Calculated properties

crystal & symmetry & functional & result \\
\hline
HoCuO$_{2}$ & P2$_{1}$/c & r²SCAN & volume per atom 13.5 Å3/atom \\
CuSi$_{2}$P$_{3}$ & Cc & r²SCAN & volume per atom 17.8 Å3/atom \\
(10-14)-oriented ZnGe(BO$_{3}$)$_{2}$ surface & R-3 & r²SCAN & ionization potential 7.58 eV \\
Cs2C12Te3 & P2/m & r2SCAN+rVV10 & theoretical band-gap energy 0.00 eV \\